{"compound": "monoclinic arsenic triselenide", "space_group": "C2/m, monoclinic", "system": "neutral Se on the As site (3-fold site), 30 atoms per supercell", "method": "PBE+D3(BJ)", "calculated energy of the lowest unoccupied state relative to the highest occupied state [eV]": 0.000}
{"compound": "orthorhombic ordered AlP0.75Sb0.25", "space_group": "Amm2, orthorhombic", "system": "neutral Sb on the Al site (next to 2 P and 2 Sb), 32 atoms per supercell", "method": "LDA", "calculated energy of the lowest unoccupied state relative to the highest occupied state [eV]": 0.000}
{"compound": "rhombohedral Ga4TeSe2S", "space_group": "R3m, rhombohedral", "system": "Cl incorporated on the S sublattice, site fraction 1/4", "method": "PBE+D3(BJ)", "remark": "doubtful: the moment doesn't fit the electron count, so bands are partly filled on this k-mesh", "calculated energy of the lowest unoccupied state relative to the highest occupied state [eV]": 0.000}
{"compound": "Mo2SeTe3", "space_group": "P3m1", "system": "neutral Mo vacancy (site 1 of 4), 36-atom cell", "method": "r2SCAN+rVV10", "calculated energy of the lowest unoccupied state relative to the highest occupied state [eV]": 0.000}
{"compound": "cubic La4BiSb3", "space_group": "Pm-3m, cubic", "system": "neutral Bi on the Sb site, 32 atoms per supercell", "method": "rSCAN", "calculated energy of the lowest unoccupied state relative to the highest occupied state [eV]": 0.000}
{"compound": "alpha-strontium disilicide", "method": "PBE", "calculated energy of the lowest unoccupied state relative to the highest occupied state [eV]": 0.075}
{"compound": "InGa3As4", "space_group": "Cm", "system": "P substituting for As (site 1 of 8), 1 in 24", "method": "PBEsol", "calculated energy of the lowest unoccupied state relative to the highest occupied state [eV]": 0.000}
{"compound": "chalcopyrite copper gallium diselenide", "system": "Cl incorporated on the Se sublattice, 25% Cl-doped", "method": "WC", "calculated energy of the lowest unoccupied state relative to the highest occupied state [eV]": 0.000}